Simulation summary

crystal, space group, case, theory, remark, result
CaPtSi, P2_13, r2SCAN structure, r2SCAN + SOC + Boltzmann transport with a constant relaxation time, the same calculation in r2SCAN missed its lab check on Hall coefficients for a constant mean free path, ordinary Hall coefficient R0 in the weak-field limit at 295 K (negative for electron-like carriers) 10.3 ×10⁻¹⁰ m³/C
Chevrel-phase YMo6S8, -, r2SCAN structure, PBEsol + Boltzmann transport with a constant mean free path, the same calculation in r2SCAN missed its lab check; so anisotropic that a polycrystal's value can lie far from the mean, "ordinary RH (B ∥ a, B → 0, 295 K) 10.1 ×10⁻¹⁰ m³/C; 295 K low-field ordinary Hall coefficient (B along c, electrons negative, holes positive) 35.4 ×10⁻¹⁰ m³/C; ordinary ⟨RH⟩ (295 K, B → 0, orientation average) 18.5 ×10⁻¹⁰ m³/C"
LuIr3B2, P6/mmm, r2SCAN structure, HSE06 + Boltzmann transport with a constant mean free path, the same calculation in r2SCAN missed its lab check; the mean Hall coefficient's sign depends on the scattering that is assumed; so anisotropic that a polycrystal's value can lie far from the mean, "ordinary RH (B ∥ a, B → 0, 295 K) 2.22 ×10⁻¹⁰ m³/C; 295 K low-field ordinary Hall coefficient (B along c, electrons negative, holes positive) -1.95 ×10⁻¹⁰ m³/C; ordinary ⟨RH⟩ (295 K, B → 0, orientation average) 0.832 ×10⁻¹⁰ m³/C"
Sr2Pb3, P4/mbm, r2SCAN structure, r2SCAN + Boltzmann transport with a constant mean free path, this method missed its lab check, "ordinary RH (B ∥ a, B → 0, 295 K) 1.23 ×10⁻¹⁰ m³/C; 295 K low-field ordinary Hall coefficient (B along c, electrons negative, holes positive) 10.2 ×10⁻¹⁰ m³/C; ordinary ⟨RH⟩ (295 K, B → 0, orientation average) 4.23 ×10⁻¹⁰ m³/C"